We ran r2SCAN meta-GGA on PdMgSrGe₂ in I4̄m2 and found that its nearest neighbours (Ge–Ge) is 2.51 Å, its nearest neighbours (Mg–Ge) is 2.65 Å, its nearest neighbours (Pd–Ge) is 2.65 Å and its nearest neighbours (Sr–Ge) is 3.30 Å.
When MnNb₆As₂ in P6̄2m is calculated with r2SCAN meta-GGA, the nearest neighbours (Nb–Mn) is 2.48 Å and the nearest neighbours (Nb–As) is 2.71 Å.
We ran r2SCAN+rVV10 on AlTlRb₂Cl₆ in P2₁/c and found that its nearest neighbours (Al–Cl) is 2.33 Å, its nearest neighbours (Tl–Cl) is 3.05 Å and its nearest neighbours (Rb–Cl) is 3.25 Å.
When BaAs3 in P21/c is calculated with r2SCAN+rVV10, the nearest neighbours (As–As) is 2.42 Å and the nearest neighbours (Ba–As) is 3.38 Å.
We ran r2SCAN+rVV10 on Ag3CuS2 in R-3m and found that its nearest neighbours (Cu–S) is 2.10 Å and its nearest neighbours (Ag–S) is 2.34 Å.
We ran r2SCAN meta-GGA on Ba3PdAu3 in Imm2 and found that its nearest neighbours (Pd–Au) is 2.71 Å, its nearest neighbours (Au–Au) is 2.95 Å, its nearest neighbours (Ba–Pd) is 3.19 Å and its nearest neighbours (Ba–Au) is 3.32 Å.
When GaCoMgO₄ in P4₁22 is calculated with r2SCAN+U, the nearest neighbours (Ga–O) is 1.85 Å, the nearest neighbours (Co–O) is 1.92 Å and the nearest neighbours (Mg–O) is 2.03 Å.
When Cd₂Rb₂SeS₂ in C2/m is calculated with r2SCAN+rVV10, the nearest neighbours (Cd–Se) is 2.57 Å, the nearest neighbours (Cd–S) is 2.58 Å and the nearest neighbours (Rb–Se) is 3.34 Å.
We ran r2SCAN+rVV10 on AgCl₂F₂ in P4/mbm and found that its nearest neighbours (Cl–Cl) is 1.99 Å and its nearest neighbours (Ag–F) is 2.07 Å.
We ran r2SCAN meta-GGA on SnPt₃Y in I4mm and found that its nearest neighbours (Pt–Sn) is 2.55 Å and its nearest neighbours (Y–Pt) is 2.93 Å.
We ran r2SCAN meta-GGA on Sm2TbYN4 in P2/m and found that its nearest neighbours (Tb–N) is 2.47 Å, its nearest neighbours (Y–N) is 2.47 Å and its nearest neighbours (Sm–N) is 2.51 Å.
When UCaNa₂S₄ in I4̄m2 is calculated with r2SCAN meta-GGA, the nearest neighbours (U–S) is 2.64 Å, the nearest neighbours (Na–S) is 2.81 Å and the nearest neighbours (Ca–S) is 2.82 Å.
When A15 iron in Pm3̄n is calculated with r2SCAN meta-GGA, the nearest neighbours (Fe–Fe) is 2.29 Å.
When OsRb₂OCl₅ in I4mm is calculated with r2SCAN+rVV10, the nearest neighbours (Os–O) is 1.72 Å, the nearest neighbours (Os–Cl) is 2.36 Å and the nearest neighbours (Rb–Cl) is 3.41 Å.
We ran r2SCAN meta-GGA on Sn₂V₄Nb₃ in P3̄m1 and found that its nearest neighbours (V–V) is 2.73 Å, its nearest neighbours (Nb–V) is 2.74 Å and its nearest neighbours (V–Sn) is 2.79 Å.
We ran r2SCAN+rVV10 on SnYCsTe₃ in P2₁/m and found that its nearest neighbours (Sn–Te) is 2.84 Å, its nearest neighbours (Y–Te) is 3.04 Å and its nearest neighbours (Cs–Te) is 3.78 Å.
We ran r2SCAN+U on NiFe2V3(PO4)6 in P1 and found that its nearest neighbours (P–O) is 1.48 Å, its nearest neighbours (V–O) is 1.84 Å, its nearest neighbours (Ni–O) is 1.96 Å and its nearest neighbours (Fe–O) is 2.08 Å.
When Ba6SrCa2 in Fmmm is calculated with r2SCAN meta-GGA, the nearest neighbours (Ba–Ca) is 4.16 Å and the nearest neighbours (Ba–Sr) is 4.24 Å.
We ran r2SCAN meta-GGA on InMgCa₃ in Cmcm and found that its nearest neighbours (Ca–Mg) is 3.33 Å and its nearest neighbours (Ca–In) is 3.34 Å.
When CuRu₄Y₅ in P4/mmm is calculated with r2SCAN meta-GGA, the nearest neighbours (Y–Ru) is 2.88 Å and the nearest neighbours (Y–Cu) is 3.02 Å.
We ran r2SCAN+rVV10 on In₂SrSe₂S₂ in Cccm and found that its nearest neighbours (In–S) is 2.45 Å, its nearest neighbours (In–Se) is 2.60 Å and its nearest neighbours (Sr–S) is 3.16 Å.
We ran r2SCAN meta-GGA on Li3Ca2YbPb3 in P-6m2 and found that its nearest neighbours (Li–Pb) is 2.83 Å, its nearest neighbours (Li–Ca) is 3.22 Å and its nearest neighbours (Yb–Pb) is 3.27 Å.
When In₂Au₅Mg in I4/mmm is calculated with r2SCAN meta-GGA, the nearest neighbours (Au–Au) is 2.86 Å, the nearest neighbours (Mg–Au) is 2.86 Å and the nearest neighbours (Au–In) is 2.92 Å.
We ran r2SCAN meta-GGA on Co₂La₂Ca in Cmmm and found that its nearest neighbours (Co–Co) is 2.26 Å, its nearest neighbours (La–Co) is 2.98 Å and its nearest neighbours (Ca–Co) is 3.92 Å.
When BeHgS₂ in Pmn2₁ is calculated with r2SCAN meta-GGA, the nearest neighbours (Be–S) is 2.08 Å and the nearest neighbours (Hg–S) is 2.51 Å.
We ran r2SCAN+U on Fe3OF5 in Cmmm and found that its nearest neighbours (Fe–O) is 1.88 Å and its nearest neighbours (Fe–F) is 1.97 Å.
We ran r2SCAN meta-GGA on CuZr₃ in Imm2 and found that its nearest neighbours (Zr–Cu) is 2.74 Å.
We ran r2SCAN meta-GGA on Au₄Li₁₅ in I4̄3d and found that its nearest neighbours (Li–Au) is 2.66 Å and its nearest neighbours (Li–Li) is 2.73 Å.
We ran r2SCAN meta-GGA on GaAgZr in P6̄2m and found that its nearest neighbours (Ag–Ga) is 2.62 Å and its nearest neighbours (Zr–Ga) is 2.87 Å.
When Hf5PdSb3 in P63/mcm is calculated with r2SCAN meta-GGA, the nearest neighbours (Hf–Pd) is 2.75 Å, the nearest neighbours (Hf–Hf) is 2.87 Å and the nearest neighbours (Hf–Sb) is 2.95 Å.
When CoHgBr₄ in P4̄2c is calculated with r2SCAN+U+rVV10, the nearest neighbours (Co–Br) is 2.42 Å and the nearest neighbours (Hg–Br) is 2.64 Å.
We ran r2SCAN meta-GGA on Sn₂Au₆Ge in C2/m and found that its nearest neighbours (Au–Ge) is 2.53 Å and its nearest neighbours (Au–Sn) is 2.75 Å.